First-principles data

## BeHg2MgTe4 in I-4
MACE-MPA-0 (machine-learned potential) results
elastic constant C44: 22.78 GPa
Hill-averaged Poisson ratio: 0.320
longitudinal wave velocity of the polycrystalline aggregate: 3.156 km s⁻¹
polycrystalline transverse sound velocity: 1.626 km s⁻¹
Debye temperature ΘD from the average sound velocity: 169.9 K

## SrSb2SnO6 in R3
PBEsol results
elastic constant C44: 17.11 GPa
highest phonon frequency at q = 0 for the cell used in the calculation: 652.9 1/cm
Hill-averaged Poisson ratio: 0.227
longitudinal wave velocity of the polycrystalline aggregate: 3.131 km s⁻¹
polycrystalline transverse sound velocity: 1.861 km s⁻¹
Debye temperature ΘD from the average sound velocity: 238.7 K

## RbIrSe2 in R-3m
PET-OMat-S+D3(BJ) (machine-learned potential) results
elastic constant C44: 32.08 GPa
Hill-averaged Poisson ratio: 0.258
longitudinal wave velocity of the polycrystalline aggregate: 3.704 km s⁻¹
polycrystalline transverse sound velocity: 2.115 km s⁻¹
Debye temperature ΘD from the average sound velocity: 243.8 K

## Ti2MoRu in Fm-3m
PBEsol results
elastic constant C44: 58.56 GPa
Hill-averaged Poisson ratio: 0.343
longitudinal wave velocity of the polycrystalline aggregate: 6.102 km s⁻¹
polycrystalline transverse sound velocity: 2.987 km s⁻¹
Debye temperature ΘD from the average sound velocity: 408.3 K

## Zn2SnGeAs4 in I-4
SevenNet-l3i5 (machine-learned potential) results
elastic constant C44: 25.03 GPa
Hill-averaged Poisson ratio: 0.338
longitudinal wave velocity of the polycrystalline aggregate: 3.974 km s⁻¹
polycrystalline transverse sound velocity: 1.967 km s⁻¹
Debye temperature ΘD from the average sound velocity: 224.8 K

## LiSr2PO in P4/mmm
SevenNet-0+D3(BJ) (machine-learned potential) results
elastic constant C44: 27.51 GPa
Hill-averaged Poisson ratio: 0.285
longitudinal wave velocity of the polycrystalline aggregate: 5.129 km s⁻¹
polycrystalline transverse sound velocity: 2.811 km s⁻¹
Debye temperature ΘD from the average sound velocity: 342.3 K

## ZnCd3SeTe3 in R3m
SevenNet-0 (machine-learned potential) results
elastic constant C44: 9.69 GPa
Hill-averaged Poisson ratio: 0.375
longitudinal wave velocity of the polycrystalline aggregate: 2.927 km s⁻¹
polycrystalline transverse sound velocity: 1.307 km s⁻¹
Debye temperature ΘD from the average sound velocity: 136.8 K

## TaRh5 in P-62m
PET-MAD-S 1.6 (machine-learned potential) results
elastic constant C44: 100.2 GPa
Hill-averaged Poisson ratio: 0.303
longitudinal wave velocity of the polycrystalline aggregate: 5.441 km s⁻¹
polycrystalline transverse sound velocity: 2.894 km s⁻¹
Debye temperature ΘD from the average sound velocity: 397.1 K